{"compound": "In₂Ga₃N₅", "space_group": "C2", "method": "r²SCAN", "electron effective mass m* [m_e]": 0.10}
{"compound": "CdGeSe₂", "space_group": "R3m", "method": "r²SCAN", "remark": "doubtful: the gap is so narrow that the bands may be inverted", "electron effective mass m* [m_e]": 0.33}
{"compound": "HfPtS₂Se₂", "space_group": "Pm", "method": "PBE+D3(BJ)", "electron effective mass m* [m_e]": 0.50}
{"compound": "In3GaSc2N6", "space_group": "Cm", "method": "PBEsol", "electron effective mass m* [m_e]": 0.18}